DFT results

Within r2SCAN, Sc4GaTe3 [P2/c] is found to have a ρ × λ (worst axis) of 33.1 ×10⁻¹⁶ Ω m². Within r2SCAN, La3Co7Pt2 [R-3m] is found to have a ρ × λ (worst axis) of 168 ×10⁻¹⁶ Ω m² and a spin polarization P of the electric current of 3 %. Ba3Ir2Zn7 [I4/mmm] was studied in r2SCAN, where its ρ × λ (worst axis) equals 62.1 ×10⁻¹⁶ Ω m². Within r2SCAN, Ca3LaPt2 [Pmc21] is found to have a ρ × λ (worst axis) of 42.6 ×10⁻¹⁶ Ω m². MnSbS2 [R-3m] was studied in r2SCAN, where its ρ × λ (worst axis) equals 20.3 ×10⁻¹⁶ Ω m² and its spin polarization P of the electric current equals 6 %. Within r2SCAN, Zr2PdIn [P4/mmm] is found to have a ρ × λ (worst axis) of 13.9 ×10⁻¹⁶ Ω m². Within r2SCAN, Ba2Ag3In5 [P-4m2] is found to have a ρ × λ (worst axis) of 50.9 ×10⁻¹⁶ Ω m². Within r2SCAN, SrCu3Zn2 [Cmcm] is found to have a ρ × λ (worst axis) of 24.1 ×10⁻¹⁶ Ω m². Within r2SCAN, CeB2C [R-3m] is found to have a ρ × λ (worst axis) of 52.9 ×10⁻¹⁶ Ω m². YAu2Al5 [Immm] was studied in r2SCAN, where its ρ × λ (worst axis) equals 23.4 ×10⁻¹⁶ Ω m². LaRh2As2 [C2/m] was studied in r2SCAN, where its ρ × λ (worst axis) equals 22.5 ×10⁻¹⁶ Ω m². Within r2SCAN, V3Mo2Al [P4/mmm] is found to have a ρ × λ (worst axis) of 31.0 ×10⁻¹⁶ Ω m².